formula  space group  case  functional  remark  result  expt.
V2OsO6  P-421m, #113  -  DFT-r2SCAN  -  bulk modulus B0 254 GPa  -
In2Tl2Se3  P21/c, #14  (100) face  r²SCAN+rVV10  -  surface energy γ 0.50 J/m2  -
SnV2O6  P-31m  double counting: fixed, bands: pbesol, kelvin: 600  PBEsol+DMFT at 600 K with a fixed double counting, paramagnetic  -  paramagnetic DMFT band gap 0.0 eV; mass enhancement m*/m from DFT+DMFT 2.10; γ per formula unit (DMFT) 49.0 mJ/(mol K²); largest long-time local moment (z component, paramagnetic DMFT) 0.72 Bohr magnetons; max. local √⟨m_z²⟩ (DMFT) 1.60 Bohr magnetons  -
CaCuO2  C2/m  -  DFT-HSE06  -  site magnetic moment (max.) 0.72 Bohr magnetons; μ_0M_s 0.00 T; FM stabilisation energy against the most favourable competing order -1 meV per magnetic atom  CaCuO2 (P4/mmm): ordered moment = 0.51 μB (for Cu)
MoNiO3  P21/m, #11  -  r²SCAN+U  the magnetic order is undecided  site magnetic moment (max.) 1.68 Bohr magnetons; μ_0M_s 0.41 T; FM stabilisation energy against the most favourable competing order -26 meV per magnetic atom  -
PNO5  P21, #4  -  r²SCAN+rVV10  -  density ρ 2.39 g/cm³; E_hull (compound itself excluded from the hull) 14 meV per atom; E_coh per atom 4.40 eV atom⁻¹  -
MoTaRhO7  P21/c, #14  -  r²SCAN+rVV10  -  mean atomic volume 11.3 Å³ per atom  -
ZrErSbO5  P2/c, #13  -  DFT-r2SCAN  -  formation energy -3.10 eV atom⁻¹  -
CaCuNiTe3  P1  -  DFT-r2SCAN  -  density ρ 6.16 g/cm³; E_hull (compound itself excluded from the hull) 108 meV per atom; E_coh per atom 3.55 eV atom⁻¹; total DOS at the Fermi energy 0.30 per eV per atom  -
InVO3  Pm-3m  -  DFT-r2SCAN  -  shear elastic modulus 69 GPa; E 185 GPa  -
Al2MgSe4  Pnma, #62  -  r²SCAN+rVV10  -  shear elastic modulus 31 GPa; E 79 GPa  -
Cs4GeO3N2H4  P21/c, #14  -  DFT-r2SCAN  -  total magnetic moment per atom 0.00 μ_B/atom  -
alpha-WLa2O6  -  -  DFT-HSE06  -  elastic modulus E at the HSE06 level 136 GPa; shear modulus (HSE06) 51 GPa; B (HSE06) 130 GPa; E/ρ 19.8 GPa cm³/g  -
In2SbSe5  Pm, #6  -  r²SCAN+rVV10  -  formation energy -0.49 eV atom⁻¹  -
Bi12Mn6Mg6BaCs5  Pmm2, #25  -  DFT-r2SCAN  -  site magnetic moment (max.) 4.38 Bohr magnetons; μ_0M_s 0.29 T; Fermi-level spin polarization magnitude 100 %; FM stabilisation energy against the most favourable competing order 54 meV per magnetic atom  -
LaV3O6  P42/n  -  r²SCAN+U  -  formation energy -2.83 eV atom⁻¹  -
SnIn2Ba2N4  P-1, #2  -  DFT-r2SCAN  -  formation energy -0.42 eV atom⁻¹  -
SrBiCdFeO6  P21  start: r²SCAN  spin-polarised G0W0 from r²SCAN  -  r²SCAN-based G₀W₀ offset of the lowest unoccupied d level above the conduction band edge 0.36 eV  -
lithium tetrahydridogallate (LiGaH4)  Pnma, #62  -  DFT-r2SCAN  -  mean atomic volume 13.9 Å³ per atom  -
NiVO5As  C2/c, #15  -  r²SCAN+U  -  bulk modulus B0 138 GPa  -
BaSiH6  R-3m, #166  -  DFT-r2SCAN  -  shear elastic modulus 21 GPa; E 53 GPa  -
ZrSnF6  C2/m  no spin  r²SCAN+rVV10  -  theoretical minimum direct band gap 4.38 eV  -
Ba4ScCrRu2O12  P4/mmm  -  DFT-r2SCAN  -  shear elastic modulus 103 GPa; E 256 GPa  -
ScNi2ErO5  Cmcm, #63  -  r²SCAN+U  -  mean atomic volume 10.7 Å³ per atom  -